DFT results

Calculations on the La2Zr2O7(110) (Fd-3m)/Ba3SiO5(112) (I4/mcm) interface with r²SCAN+rVV10 yield a separation work of 0.936 J m-2, a shortest nearest-neighbour distance across the interface of 2.25 Å and a dipole potential step across the interface of 2.22 eV.